First-principles data

| formula | space group | case | functional | remark | result |
|---|---|---|---|---|---|
| Hf3VAl2C2 | P3m1 | (11-20) surface, 6.3 Å film | SG4 | doubtful: it includes the strain energy of another functional's geometry | surface energy 2.5 J m⁻² |
| PdNiAu2Sn6 | P21/c | (010) surface, 12.8 Å film | HSE06 | doubtful: it includes the strain energy of another functional's geometry | surface energy 0.6 J m⁻² |
| LaRh2P2 | P4/nmm | - | SevenNet-l3i5 (machine-learned potential) | - | volume per atom 17 Å³/atom |
| BaMoO3 | R-3m | - | r2SCAN | - | lattice parameter a 5.847 Å; c-axis length 21.57 Å |
| AcFBrI | - | neutral V_{Ac} center in a sheet, 36-atom cell | HSE06 | doubtful | ionization energy 7.1 eV |
| Mg2RhAu | Fm-3m | Cu_{Rh} center, 1 in 8 | WC | doubtful: it includes the strain energy of another functional's geometry | substitution energy E_sub 0.7 eV |
| BeCd3S2Te2 | R3m | (11-20) facet, 10.5 Å film | r2SCAN+D4 | - | ionization energy 5.6 eV |
| ScTiCu4GaAl | P4/mmm | Ge_{Al} center, 1 in 4 | PBEsol | - | substitution energy E_sub 0.5 eV |
| HfZr2AlN | Cmcm | - | r2SCAN | - | speed of sound (shear waves, polycrystal) 3.572 km/s; θ_D from elastic constants 456.2 K |
| Ba3SmInS6 | R-3c | - | HSE06 | - | max. atomic spin moment m_s 4.963 Bohr magnetons |
| ZrTa8Nb2 | C2/m | - | PET-MAD-S 1.6 (machine-learned potential) | without LO-TO splitting | highest optical phonon frequency at Γ 171 cm-1 |
| InGaS2 | P63mc | - | vdW-DF-cx | doubtful: it includes the strain energy of another functional's geometry | heat of formation -0.7 eV atom⁻¹ |
| Ta3CrSe8 | P-6m2 | Sb_{Ta} center (site 2 of 2), 1 in 9 | r2SCAN+rVV10 | not the ground state | electronic density of states near the Fermi level (within about 0.4 eV) 0.433 states/eV per atom; degree of spin polarisation around E_F 10.93 %; max. atomic spin moment m_s 2.834 Bohr magnetons |
| CsK2Cl3 | Immm | (010) surface, 9.8 Å film | HSE06 | - | calculated E_g 5.9 eV |
| α-ZrI2 | P21/m | - | r2SCAN+D3(BJ) | doubtful: the gap is so narrow that the bands may be inverted | CBM effective mass 0.91 m_e |
| Fe5Co7Pt2 | C2/m | neutral V_{Pt} center, 28-atom cell | r2SCAN | - | max. displacement of host atoms 0.305 Å |